## NbH₂F₃ + SiH₄ → NbH₃F₂ + SiH₃F (gas-phase ligand exchange)
ωB97X-D3(BJ) results
Nb-F distance (reacting bond in the first reactant): 1.86 Å
Nb-F Mayer bond order (reacting bond in the first reactant): 0.97
Hirshfeld charge on the Nb in the first reactant: 0.95 e
Si-H distance (reacting bond in the second reactant): 1.48 Å
Si-H Mayer bond order (reacting bond in the second reactant): 0.96
Hirshfeld charge on the Si in the second reactant: 0.29 e

## homogeneous gas reaction NbF₅ + GeH₃ → NbF₄ + GeH₃F (abstraction route)
ωB97X-D3(BJ) results
Nb-F distance (reacting bond in the first reactant): 1.87 Å
Nb-F Mayer bond order (reacting bond in the first reactant): 0.93
Hirshfeld charge on the Nb in the first reactant: 1.16 e

## the gas-phase protolysis Nb(CH3O)F4 + CH3OH → Nb(CH3O)2F3 + HF
ωB97X-D3(BJ) results
Nb-F distance (reacting bond in the first reactant): 1.89 Å
Nb-F Mayer bond order (reacting bond in the first reactant): 0.88
Hirshfeld charge on the Nb in the first reactant: 1.10 e
H-O distance (reacting bond in the second reactant): 0.96 Å
H-O Mayer bond order (reacting bond in the second reactant): 0.98

## pre-reactive complex for gas-phase ligand exchange between NbHF₄ and BH₃ to form NbH₂F₃ and BH₂F, spin multiplicity 1
ωB97X-D3(BJ) results
Nb-F distance (bond that the reaction breaks): 1.85 Å
Nb-F Mayer bond order (bond that the reaction breaks): 1.01
B-H distance (bond that the reaction breaks): 1.28 Å
B-H Mayer bond order (bond that the reaction breaks): 0.57
Nb-H distance (bond that the reaction forms): 1.96 Å
Nb-H Mayer bond order (bond that the reaction forms): 0.37